Task: estimate the harmonic transition-state theory on r2SCAN+rVV10//rev-vdW-DF2 result for the reaction Al(C2H5)F2* → AlF2* + C2H5* on Al/Rh-terminated RhAl(110) (remark: the same calculation in rev-vdW-DF2 missed its lab check on barriers).
Answer: log10 of the rate constant of the forward reaction in s⁻¹ at 200 °C 6.3, log10 of the rate constant of the forward reaction in s⁻¹ at 300 °C 7.3, log10 of the rate constant of the forward reaction in s⁻¹ at 400 °C 8.0, 300 °C reverse rate constant per site at unit coverages, log10(k/s⁻¹) 7.7 and log10 γ at 300 °C, γ = reaction probability per gas-surface collision 0.0

Task: estimate the DD-PBE0 on r2SCAN geometries result for interstitial Al in a-SiCN:H with 21 at.% H (charge +3, Fermi level at mid-gap, mean over cells' lowest sites) (remark: not checked against measurements; the glass is a bond-switching model; the guest binds to a flaw of the glass in some cells).
Answer: dissolution energy with respect to a free Al atom -2.36 eV

Task: estimate the r2SCAN + one-dimensional multiphonon theory with HSE06 coupling result for the point defect C_{i} in β-Si3N4 (net spin 1 μB at charge -1 and 0 μB at charge -2, in a metastable form at charge -2) (remark: one vibration describes it poorly; from an extrapolated curve; other routes probably dominate; depends on where the coupling is taken; such values missed their lab check badly, and real capture can be far faster).
Answer: direct multiphonon hole capture cross-section at 300 K, charge state -2 3.5e-18 cm²

Task: estimate the PBEsol on r2SCAN+rVV10 geometries result for an unsupported GaN(100) film (NaCl structure, Fm-3m, 12 cation layers) (bare) (remark: not checked against measurements).
Answer: surface energy γ (mean of both faces) 1.05 J m-2, ΔE vs. bulk WZ (P63mc) 970.1 meV per cation, energy of the crystal that it was cut from relative to the bulk wurtzite (P63mc) phase 873.2 meV per cation and vacuum-level difference ΔE_vac between the two sides (absolute value) 0.00 eV